First-principles data

oxygen vacancy with incorporated fluorine near the interface between amorphous HfO₂ and the amorphous Al₂O₃ beneath it, 0.1 Å from interface 1 on the amorphous Al₂O₃ side by HSE06 (remark: one site in one model; includes a wider rearrangement of the stack; not checked against measurements) → binding energy versus interstitial F 5.2 Å into amorphous HfO₂, positive if bound, n-type limit with E_F at the a-HfO₂ CBM -2.09 eV